Task: estimate the AM05 result for α-tin(II) sulfide (remark: without LO-TO splitting).
Answer: maximum zone-center phonon frequency (no LO-TO splitting) 278 cm⁻¹

Q: What does PBEsol give for Zr4AuAg [#123]?
A: The elastic modulus C33 is 149.7 GPa, the elastic modulus C44 is 70.96 GPa, the Drude plasma energy ħω_p averaged over directions is 3.728 eV, the free-carrier plasma energy in the ab plane is 3.566 eV, the Drude ħω_p (c-axis component) is 4.032 eV and the directionally averaged resistivity–mean free path product is 17.33 10⁻¹⁶ Ω m².

Q: What does HSE06 give for WAs2 [P-6m2] (remark: without LO-TO splitting)?
A: The maximum zone-center phonon frequency (no LO-TO splitting) is 336 cm⁻¹.

Task: estimate the PET-OMat-S (machine-learned potential) result for HfWVN3 [#44].
Answer: ΔHf -0.9 eV/atom

Task: estimate the PBEsol result for W3Mo5 [P4mm] (on the lattice of Ta3Mo5) (remark: doubtful).
Answer: average DOS within approximately ±0.2 eV of the Fermi level 0.526 states/eV per atom

Q: What does r2SCAN give for RhCu2In [#123] (+1.2% uniaxial strain along [001]) (remark: without LO-TO splitting)?
A: The maximum zone-center phonon frequency (no LO-TO splitting) is 226 cm⁻¹.

Q: What does r2SCAN+D3(BJ) give for Li2ZnBr2Cl2 [Cmm2]?
A: The ε∞ (isotropic average) is 2.826 and the long-wavelength index of refraction (isotropic average) is 1.681.

Q: What does PBEsol give for Pd3Ni3Cu2AuIn3 [#2]?
A: The Voigt–Reuss–Hill shear modulus is 61.96 GPa, the polycrystalline Young's modulus (Hill) is 165.2 GPa, the max. Γ phonon freq. (computed cell) is 234.8 cm⁻¹, the excess enthalpy over a mechanical mixture of Pmmm PdNiAuIn and Pmmm PdNiCuIn is 9.025 meV/atom, the Poisson's ratio from the Hill-averaged bulk and shear moduli is 0.333 and the longitudinal wave velocity of the polycrystalline aggregate is 4.703 km/s.

Q: What does HSE06 give for GdSnN [#129] (at 2 GPa)?
A: The magnetization M is 2.2 Bohr magnetons per atom.

Q: What does r2SCAN give for InTeS [#63] (at 4.5 GPa)?
A: The atomic volume is 25 A^3/atom.

Task: estimate the LDA result for MgHfGa2 [#123].
Answer: bulk modulus B 103 GPa

Task: estimate the r2SCAN result for LaLuNb2O8 [#82].
Answer: ΔHf -3.4 eV/atom

Q: What does optB88-vdW give for tetragonal antiperovskite Li2HOCl?
A: The calculated direct gap Eg,dir is 5.354 eV.

Q: What does PBEsol give for BaSrICl3 [R3m] (remark: doubtful)?
A: The directionally averaged hole effective mass (harmonic mean) is 1.867 m_e.

Task: estimate the LDA result for Pt2AuCu [#123].
Answer: average DOS within approximately ±0.2 eV of the Fermi level 0.943 states/eV per atom and mean magnitude of the group velocity on the Fermi surface 3.857 10⁵ m/s

Q: What does PET-OMat-S (machine-learned potential) give for NiPd3In2 [#164] (on the lattice of NiCu3In2) (remark: without LO-TO splitting)?
A: The maximum zone-center phonon frequency (no LO-TO splitting) is 233 cm⁻¹.

Task: estimate the HSE06 result for In3SeS [#10].
Answer: atomic volume 26 A^3/atom

Task: estimate the LDA result for Tl2SnPbS3 [Cm].
Answer: atomic volume 26 A^3/atom

Task: estimate the PET-MAD-S 1.6 (machine-learned potential) result for copper germanium telluride (Cu2GeTe3) [#44] (+2% biaxial strain in the (010) plane, other dimensions held).
Answer: lowest q = 0 optical phonon frequency ν_opt (minus sign if imaginary) 53.18 cm⁻¹

Q: What does PET-MAD-S 1.6 (machine-learned potential) give for NbMo2Al [#40] (remark: without LO-TO splitting)?
A: The maximum zone-center phonon frequency (no LO-TO splitting) is 338 cm⁻¹.

Q: What does LDA give for Sr2PdPtBi2 [#7] (remark: doubtful: it includes the strain energy of another functional's geometry)?
A: The ΔHf is -0.7 eV/atom.

Task: estimate the PBEsol+DMFT result for In3NbS4 [#217].
Answer: calculated E_gap 2.0 eV

Task: estimate the r2SCAN result for Mn2InB2 [Cmmm].
Answer: atomic volume 10 A^3/atom

Task: estimate the LAK result for MgY2Cu [#123].
Answer: ΔHf -0.2 eV/atom

Task: estimate the PBEsol+DMFT result for ordered HfTiGe0.5Si0.5 [#99].
Answer: largest screened d-shell local moment in the paramagnetic phase 0.277 Bohr magnetons, largest instantaneous d-electron local moment 1.654 Bohr magnetons and quasiparticle mass enhancement 1/Z 1.222

Task: estimate the HSE12s result for B5PAs2Sb2 [#44].
Answer: bulk modulus B 135 GPa

Task: estimate the HSE06 result for RbK4AuP2 [#166].
Answer: lowest q = 0 optical phonon frequency ν_opt (minus sign if imaginary) 43.78 cm⁻¹

Q: What does r2SCAN give for Sn3Ge4C [#156] (at 1.5 GPa)?
A: The atomic volume is 23 A^3/atom.

Task: estimate the PET-OMat-S (machine-learned potential) result for Nb10SnPb [#12].
Answer: atomic volume 19 A^3/atom

Q: What does PBEsol give for AgZn2I5 [#1] (at 1.5 GPa)?
A: The lowest q = 0 optical phonon frequency ν_opt (minus sign if imaginary) is 23.03 cm⁻¹, the ε∞ (isotropic average) is 5.693 and the long-wavelength index of refraction (isotropic average) is 2.386.

Task: estimate the PET-OMAD-S (machine-learned potential) result for CoAl3 [#63] (remark: without LO-TO splitting).
Answer: maximum zone-center phonon frequency (no LO-TO splitting) 451 cm⁻¹

Q: What does PBEsol give for RuIrNiAl3 [#99] (remark: without LO-TO splitting)?
A: The maximum zone-center phonon frequency (no LO-TO splitting) is 409 cm⁻¹.